DFT results

- CsNbO3 (cesium niobate) [R3m]: GGA-PBEsol static relative permittivity 13.4
- Al2GaBN4 [I-42m], at 9 GPa: GGA-PBEsol static relative permittivity 9.2
- TiO2 (titanium dioxide) [Pna21], +2% uniaxial strain along [010], other dimensions held: GGA-PBEsol static relative permittivity 7.7; vs experiment: unstrained TiO2 (phase not stated): static permittivity 96 (ceramic, at 6 GHz, ±5%)
- Cd2Mg2CsAs3 [Pmmm]: GGA-PBEsol (remark: doubtful) static relative permittivity 18.6
- ordered MgS0.5Te0.5 [R3m], +1.5% shear strain between [1-100] and [0001]: GGA-PBEsol static relative permittivity 7.8
- LaLu3O6 [R3], on the lattice of LaY3O6: r²SCAN static relative permittivity 20.5
- Y3Ga2N5 [R3m]: r²SCAN static relative permittivity 13.7
- AlGaMgSeSTe2 [P1], +1.5% biaxial strain in the (010) plane: r²SCAN static relative permittivity 8.9